Computed values

[DFT (PBE)] GeBiSbTe4, sheet: calculated E_g^dir = 0.982 eV
[PBE+D3(BJ)] SnSi4C5 [R3m], +1.5% biaxial strain in the (10-10) plane: effective mass of electrons = 0.37 m_0